First-principles data

[rev-vdW-DF2//r2SCAN+rVV10] C54-type TiSi₂(001), clean and reconstructed, after F adsorption at 30.6 nm⁻², reaction F(g) → F(surface), 1.57 nm² cell (remark: not checked against measurements; a rebuilt layer, which a real surface needn't reach): integral reaction energy at this coverage, averaged from zero coverage = -5.17 eV
[rev-vdW-DF2] elementary step Si₂Cl₆* → SiCl₂SiCl₃* + Cl* on the Ni/Si-terminated NiSi(111) surface precovered by 0.6 iPr-dad nm⁻², 1.54 nm² cell, iPr-dad: 1,4-diisopropyl-1,4-diazabutadiene (remark: this method missed its lab check on clean surfaces' barriers; the clean surface's cell may differ in width): coverage-induced shift of the transition-state energy from its clean-surface value, both relative to the gas phase = 0.02 eV
[HSE06 on r2SCAN geometries] amorphous 2:1:2 indium-gallium-zinc oxide, O atom (bonded to 2 In, 1 Ga and 1 Zn; 3.42 Å from the defect) at an O vacancy holding one H (charge -1; as H on metal; the missing O was bonded to 3 In and 1 Zn; nearest metals In at 1.8 Å, In at 2.2 Å, Zn at 2.2 Å, In at 2.3 Å and Zn at 3.7 Å) (remark: such values missed their lab check; a learned potential made the glass; it may ionize in a larger cell; metals trap two of the electrons, and in HSE06 such forms are almost never as stable as charge +1): oxygen-17 quadrupolar coupling C_Q = -2.35 MHz
[HSE06 ΔSCF] pseudomorphic Si₀.₅Ge₀.₅/Si(001), Ge atom (bonded to 1 Si at 2.40 Å and 2 Ge at 2.44 to 2.58 Å; 2.1 Å from the defect's centre; 6.4 Å into the Si0.5Ge0.5 from the interface) at a Si vacancy (charge 0; 4.9 Å into the Si0.5Ge0.5 from the interface) in a stack (remark: atoms' shifts narrowly missed their lab check; one small model of the interface): shift in the germanium 2p core-electron binding energy from its mean inside the pristine Si₀.₅Ge₀.₅ = -0.08 eV
[r2SCAN+rVV10] Ge(110), with one H on each top Ge atom, etch step (*Ge)(*GeH)2Ge• + CF4(g) → (*Ge)(*GeH)2GeF + CF3(g) (the dangling bond taking F from CF4), 1.36 nm² cell (remark: this method missed its lab check on barriers; semilocal DFT tends to lower or remove radicals' barriers): E_act (adsorbed reactants → TS) = 1.45 eV, transition-state energy relative to the separated reactants = 1.32 eV, transition-state energy relative to the adsorbed products = 0.89 eV, effective activation energy Ea,eff (largest rise from any state to any subsequent state, desorption included) = 1.45 eV
[PBE0-D3(BJ)//ωB97X-D3(BJ)] gas-phase dissociative ionization e⁻ + BCl2(iPr-amd) → BCl(iPr-amd) + Cl⁺ + 2 e⁻, iPr-amd: N,N'-diisopropylacetamidinato (remark: not checked against measurements): thermodynamic threshold energy at 0 K = 17.38 eV
[transition-state theory on r2SCAN+rVV10] amorphous Hf2Si2O5N2, reaction Hf-O + NH3 → Hf-NH2 + H-O of one molecule with one Hf-O bond, at one 2.02 Å bond picked for a low transition state, with the attacked Hf bonded to 6 O, and the leaving O to 2 Hf at an angle of 104° to the bond (remark: not checked against measurements; a learned potential made the glass; other bonds change too; may be several orders of magnitude too high; the search is unsure in glasses with a metal; includes the molecule's move from another atom, where it may react more easily; rough, as the saddle's unstable mode wasn't resolved; no tunnelling or back reaction): log10 of the rate constant in s⁻¹ from the pre-reaction complex at 25 °C = 8.5
[optB88-vdW//rev-vdW-DF2] reaction Co(tmeda)Cl* + AlH3Cl* → CoH(tmeda)Cl* + AlH2Cl* on Al/Co-terminated CoAl(110), tmeda: tetramethylethylenediamine (remark: the same calculation in rev-vdW-DF2 missed its lab check; a lower minimum lies just before the saddle; only an estimate, as no saddle converged): activation energy Ea (reference: reactants adsorbed separately) = 0.02 eV
[B2GP-PLYP-D3(BJ)//ωB97X-D3(BJ)] Cl⁻ formation from gaseous LaCl₃(CO) by electron-induced ion-pair dissociation, leaving LaCl₂(CO)⁺ (remark: not checked against measurements): thermodynamic threshold energy at 0 K = 7.64 eV
[rev-vdW-DF2//r2SCAN+rVV10] uncovered Al(111) surface, reaction TiCl4 → TiCl3* + Cl* (dissociative adsorption), 1.10 nm² cell (remark: not checked against measurements; a structure isn't fully relaxed): adsorption energy before reaction, E(adsorbed) − E(separated) = -1.17 eV
[r2SCAN on HSE06 geometries] baddeleyite-type hafnium dioxide, strontium dopant on a hafnium site, charge -1, spin 1/2, about C1 symmetry, nucleus: Sr with 7 O at 2.28 to 2.48 Å, part of the defect, 2.38 Å from the atom with the most spin (remark: this charge is never the stable one; the isotropic part lacks core polarization): isotropic hyperfine interaction constant A_iso for ⁸⁷Sr = -21.8 MHz, b(⁸⁷Sr) (hyperfine convention A∥ = a + 2b) = -5.82 MHz
[RPBE + harmonic transition-state theory on rescaled r2SCAN geometries and vibrations] orthorhombic dinickel silicide (Ni₂Si) in Pnma, diffusion of interstitial argon, at rest Ar takes a site of Si and pushes that atom out, in the fastest direction, along [010] (remark: not checked against measurements; the whole cell distorts with the interstitial, so it may depend much on the cell's size; the small cell strains the interstitial, raising its energy; the small cell strains the saddle, raising its energy; one hop wasn't confirmed by a DFT saddle, so a barrier may be higher; a lower path may have been missed; most of the impurity would be trapped at vacancies, so a measured diffusivity would be lower; reaching this path from the most stable site may cost more): log₁₀[D(100 °C)/(m² s⁻¹)] = -17.3, log₁₀[D(400 °C)/(m² s⁻¹)] = -12.8, log₁₀[D(800 °C)/(m² s⁻¹)] = -10.7, apparent activation energy of the diffusion coefficient at 400 °C = 0.74 eV, common logarithm of the diffusion frequency factor D₀ in m²/s at 400 °C = -7.2
[HSE06-D3(BJ)//r2SCAN+rVV10 with a CCSD(T) cluster correction] dimer-reconstructed diamond(100)-(2×1) capped with one H per dimer atom, etch step (*C)2(*CH)CH + HCl(g) → (*C)2CHCl + *CH2 (HCl breaking the C-C dimer bond), 1.01 nm² cell (remark: r2SCAN+rVV10 missed its lab check on barriers; a higher saddle may lie on the way; the saddle covers only a later part of the step; the saddle covers only part of the step): activation energy of the reverse reaction = 0.79 eV
[LAK with a full core hole on r2SCAN geometries] a-InGaZnO₄ (low density, 5.24 g/cc), O atom (neighbours Ga at 1.90 Å (which has 4 O), Ga at 1.93 Å (5 O), In at 2.06 Å (4 O); 2.32 Å from the defect) at an O vacancy (charge +2; the missing O was bonded to 1 In, 1 Ga and 1 Zn; nearest metals Ga at 2.1 Å, In at 2.4 Å, Zn at 2.4 Å, Zn at 2.8 Å and In at 3.2 Å) (remark: such values missed their lab check; a learned potential made the glass): O K-edge absorption onset shift relative to the same atom without the defect = -0.57 eV, shift of the intensity-weighted mean energy of the O K-edge absorption vs. the same atom with the defect absent = -0.49 eV
[PBEsol ΔSCF on HSE06 geometries] amorphous ZrO2 on amorphous SiO2, O atom (bonded to 1 Si at 1.64 Å and 2 Zr at 2.13 to 2.23 Å; 4.9 Å from the defect's centre; 0.1 Å into the amorphous ZrO2 from the interface) at an O vacancy (charge +1; spin moment 1 μB; 2.8 Å into the amorphous ZrO2 from the interface) in a stack (remark: atoms' shifts narrowly missed their lab check; one small model of the interface; includes a wider rearrangement of the stack; atoms move off their sites): O 1s binding energy shift due to initial-state effects, relative to the line averaged over the interior of the amorphous ZrO₂ before the defect is introduced = 0.41 eV, O 1s final-state shift, referenced to the mean peak position in the interior of the pristine amorphous ZrO₂ = 0.55 eV
[HSE06] α-Al2O3 in R-3c, Ca on Al's site next to Cl on O's site, charge +2, spin 1, about C1 symmetry, nucleus: O with 3 Al at 1.88 to 1.95 Å, 1 O at 2.13 Å and 1 Ca at 2.18 Å, 5.85 Å from the atom with the most spin: ¹⁷O principal hyperfine coupling constant (smallest in magnitude) = 3.45 MHz, oxygen-17 hyperfine interaction tensor eigenvalue with the middle absolute value = 3.62 MHz, largest-magnitude principal value of the ¹⁷O hyperfine tensor = -108 MHz, core-polarization contribution to the ¹⁷O isotropic hyperfine coupling constant = 31.0 MHz